Simulation summary

CdAlSbSe [R3m, no. 160]
functional: r2SCAN+rVV10
bulk over shear modulus: 2.34
longitudinal sound speed: 4.17 km/s
transverse sound speed: 2.18 km/s
mean sound speed: 2.44 km/s
Debye temperature: 237 K
minimum lattice thermal conductivity: 0.51 W/(m K)

tetragonal dicopper sulfide
functional: DFT (r2SCAN)
hole mass (in the ab plane): 1.8 m_e
hole mass (along c): 1.9 m_e
experiment: Cu2S (P21/c): hole mass 1.82 m_e (2.2e+19 carriers per cm³, 300 K, undoped); Cu2S (γ): hole mass 3 m_e (optical)